Computed values

HfSi₄C₄Sn [Cm] (under biaxial strain of +3% in the (001) plane) was studied in r2SCAN meta-GGA, where its distance from Si to its farthest first-shell neighbor equals 1.963 angstrom and its ε⊥ (normal to the (001) plane) equals -2.424 %.
ordered Ir₂Si₀.₅Ge₀.₅ [Pmn2₁] was studied in r2SCAN meta-GGA, where its distance from Si to its farthest first-shell neighbor equals 2.525 angstrom.
magnesium metasilicate [P2₁/c] (under biaxial strain of +2% in the (100) plane) was studied in r2SCAN meta-GGA, where its distance from Si to its farthest first-shell neighbor equals 1.675 angstrom and its ε⊥ (normal to the (100) plane) equals -0.943 %.
Within HSE06 hybrid DFT, wurtzite-derived beryllium silicon nitride (under biaxial strain of +0.75% in the (001) plane) is found to have a distance from Si to its farthest first-shell neighbor of 1.748 angstrom and an ε⊥ (normal to the (001) plane) of -0.229 %.